DFT results

Within HSE06 ΔSCF on r²SCAN geometries, a metal with a share of the trapped electrons at interstitial H (charge -1; with two electrons trapped on metals) in a-InGaZnO4 (low density, 5.53 g/cc) (remark: not checked against measurements; a learned potential made the glass; without the cell's charged background, about 0.2 eV higher per unit of positive charge; most sites may ionize in a larger cell; some sites include a lasting rearrangement of the glass; most sites are probably less stable than at charge +1) is found to have a Zn 2p BE shift vs. the defect-free film's Zn mean (average of 8 Zn sites) of -0.33 eV, a lowest Zn 2p binding energy shift among 8 Zn sites with respect to the Zn average in the defect-free film of -0.72 eV and a shift in Zn 2p core-electron binding energy (ΔCEBE) from the Zn average of the film without defects, maximum of 8 zinc sites of -0.10 eV.